r2SCAN gives a Ge-on-Si substitution in β-silicon nitride (charge state 0) an average Bader charge of 4 N atoms 1.8 Å from the defect center of -2.10 e, an average Bader charge of 2 Si atoms 2.9 Å from the defect center of 3.11 e, an average Bader charge of 2 Si atoms 3.0 Å from the defect center of 3.11 e, a Bader partial charge q on one nitrogen atom lying 3.1 Å from the defect center of -2.33 e, an average Bader charge of 4 Si atoms 3.1 Å from the defect center of 3.11 e and a Bader partial charge q on one nitrogen atom lying 3.3 Å from the defect center of -2.33 e.

r2SCAN predicts that the complex formed by a Ge-on-Ga substitution and a F interstitial defect in wurtzite gallium nitride in P6_3mc, no. 186 (charge 0, atom: N with 1 Ge at 1.92 Å and 3 Ga at 1.98 Å, 1.9 Å from the defect) has a N Bader charge q (ground state) of -1.60 e and a change in N Bader charge relative to the perfect crystal of 0.01 e.

r2SCAN predicts that the complex formed by a C-on-N substitution and a Si-on-Al substitution in 2H-aluminum nitride (charge state 0) has an average Bader charge of 3 N atoms 2.3 Å from the defect center of -2.38 e, an average Bader charge of 3 Al atoms 2.4 Å from the defect center of 2.37 e, a Bader partial charge q on one aluminum atom lying 2.9 Å from the defect center of 2.40 e, an average Bader charge of 4 Al atoms 3.2 Å from the defect center of 2.40 e, an average Bader charge of 2 N atoms 3.3 Å from the defect center of -2.40 e and an average Bader charge of 2 Al atoms 3.6 Å from the defect center of 2.40 e.

r2SCAN gives the complex formed by a N-on-O substitution and a S-on-O substitution in low quartz (silica) (charge -1, atom: N with 2 Si at 1.61 to 1.63 Å, part of the defect) a N Bader charge q (ground state) of -2.21 e.

r²SCAN on r²SCAN+rVV10 geometries gives an N atom (in C6H18N3Ti; bonded to 2 C and Ti) of the adsorbed product of the step Ti(NMe2)4 → Ti(NMe2)3* + NMe2* on clean Ru(0001) (coverage 0.99 × 10¹⁴ cm⁻²) (remark: the product may have lower forms) a ground-state QTAIM charge of N of -1.26 e.

r²SCAN on r²SCAN+rVV10 geometries predicts that an N atom (bonded to H, C and N; donating an H bond to O) of intact adsorbed 1,2,4-triazole on hydroxylated (-111) surface of monoclinic HfO2 with 2.3 terminal and 2.3 bridging OH groups per nm² (coverage 0.76 × 10¹⁴ cm⁻²) has a ground-state QTAIM charge of N of -0.91 e, a QTAIM charge of N in the presence of the core hole, including the hole's charge of -0.96 e and a Bader electrons gained by the adsorbate upon core-hole creation (overestimates the charge transfer) of 0.14.

r2SCAN gives the complex formed by a F-on-O substitution and a H interstitial defect in disilicon dinitride oxide in Cmc2_1, no. 36 (charge state -2) a Bader partial charge q on one nitrogen atom lying 3.3 Å from the defect center of -2.31 e, a Bader partial charge q on one silicon atom lying 3.3 Å from the defect center of 3.11 e, a Bader partial charge q on one nitrogen atom lying 3.4 Å from the defect center of -2.31 e, a Bader partial charge q on one oxygen atom lying 3.6 Å from the defect center of -1.65 e, a Bader partial charge q on one nitrogen atom lying 3.7 Å from the defect center of -2.30 e and a Bader partial charge q on one oxygen atom lying 3.9 Å from the defect center of -1.63 e.

r²SCAN on r²SCAN+rVV10 geometries predicts that an N atom (in C6H18N3Sn; bonded to 2 C and Sn, and to Ti of the surface; one of 2 alike) of reacted Sn(NMe2)4 (split into C6H18N3Sn (on Ti) and C2H6N (on Ti)) on clean TiN(100) surface (coverage 0.86 × 10¹⁴ cm⁻²) (remark: other products may be lower; the hole is probably overscreened in this small cell) has a QTAIM charge of N in the presence of the core hole, including the hole's charge of -1.19 e and a Bader electrons gained by the adsorbate upon core-hole creation (overestimates the charge transfer) of 0.50.